When the (11-20) facet of ordered Rb0.5Na0.5HgBr3 (#148) (film thickness 7.1 Å) is calculated with HSE06 (remark: doubtful: the cells may differ in a second way, such as a distortion that only some of them made, so their differences needn't come from the stated change), the CBM depth below vacuum is 3.66 eV.